Simulation summary

## N_O-F complex near the a-HfO2/a-In2O3 interface, 2.3 Å into the a-In2O3 from interface 1
DFT-r2SCAN results
remark: one site in one model; includes a wider rearrangement of the stack; not checked against measurements
reaction energy of passivation with F2 as the atomic reservoir, E_F at midgap of amorphous In2O3 (negative if exothermic): -3.80 eV
reaction energy of passivation by HF with release of 1/2 H2, Fermi level at midgap of amorphous In2O3 (negative = exothermic): -0.98 eV

## regular C-C bond with added F near the SiO2/4H-SiC interface (polar faces, model 4), 1.1 Å into the 4H-SiC from its (0001) silicon-face interface with SiO2 (interface 1)
DFT-r2SCAN results
remark: one site in one model; the passivant doesn't stay bonded at the defect; its depth differs with its charge; not checked against measurements
ΔE_rxn of passivation by atom exchange with molecular F2 (< 0 if exothermic, mid-gap Fermi level in 4H-SiC): -1.96 eV
reaction energy for defect + HF → passivated defect + 1/2 H2 (negative if exothermic), Fermi level at midgap of 4H-SiC: 0.86 eV

## W_Ga-F complex near the a-HfO2/a-InGaZnO4 interface, 1.4 Å into the a-InGaZnO4 from interface 1
HISS results
remark: one site in one model; includes a wider rearrangement of the stack; not checked against measurements
reaction energy of passivation with F2 as the atomic reservoir, E_F at midgap of amorphous InGaZnO4 (negative if exothermic): -1.20 eV
reaction energy of passivation by HF with release of 1/2 H2, Fermi level at midgap of amorphous InGaZnO4 (negative = exothermic): 1.85 eV

## oxygen vacancy with 2 incorporated fluorine atoms near the interface of amorphous ZrO2 on amorphous SiO2, 0.3 Å into the a-ZrO2 from interface 1
DFT-r2SCAN results
remark: one site in one model; a lower structure may be missing; not checked against measurements
reaction energy of passivation with F2 as the atomic reservoir, E_F at midgap of amorphous ZrO2 (negative if exothermic): -8.67 eV
ΔE_rxn for passivation from 2 HF releasing H2 (exothermic negative), at mid-gap E_F of amorphous ZrO2: -3.04 eV